HSE06 hybrid DFT run on NbNiSn (space group F-43m) (remark: doubtful: it includes the strain energy of another functional's geometry) finished: formation energy = -0.20 eV atom⁻¹
SevenNet-l3i5 (machine-learned potential) run on Ta11Nb (space group Cmmm) finished: formation energy = 0.00 eV atom⁻¹
PET-OMat-S (machine-learned potential) run on MnGeS4 (space group C2/m, #12), two-dimensional structure, 1 layer (remark: doubtful: it includes the strain energy of another functional's geometry) finished: formation energy = -0.42 eV atom⁻¹
GGA-PBEsol run on KYSiSe2S2 (space group P21) finished: formation energy = -1.34 eV atom⁻¹
optB88-vdW run on Ga5N3S3 (space group Pmm2, #25) (remark: doubtful: it includes the strain energy of another functional's geometry) finished: formation energy = -0.71 eV atom⁻¹
SevenNet-l3i5 (machine-learned potential) run on intermetallic Ta5W3 (space group P4/mmm, #123) finished: formation energy = -0.11 eV atom⁻¹
vdW-DF-C09 run on Nb12AlSi5C6 (space group P-62m, #189) (remark: doubtful: it includes the strain energy of another functional's geometry) finished: formation energy = -0.64 eV atom⁻¹
HSE06 hybrid DFT run on tetragonal Heusler FeRh2Sn (remark: doubtful: it includes the strain energy of another functional's geometry) finished: formation energy = -0.64 eV atom⁻¹
HSE06 hybrid DFT run on scandium vanadium oxide Sc2VO5 (space group I-4, #82) (remark: doubtful: it includes the strain energy of another functional's geometry) finished: formation energy = -3.35 eV atom⁻¹
PET-OMAD-S (machine-learned potential) run on Zn6S5Se (space group C222, #21) finished: formation energy = -0.80 eV atom⁻¹
DFT-LDA run on tin oxide SnO2 (space group P6222, #180) (remark: doubtful: it includes the strain energy of another functional's geometry) finished: formation energy = -1.48 eV atom⁻¹; vs observed: SnO2 (cassiterite, P42/mnm): formation enthalpy -581 kJ/mol, or -2.01 eV/atom (298 K)
DFT-LDA run on molybdenum ruthenium telluride Mo2RuTe4 (space group P-1, #2) (remark: doubtful: it includes the strain energy of another functional's geometry) finished: formation energy = -0.25 eV atom⁻¹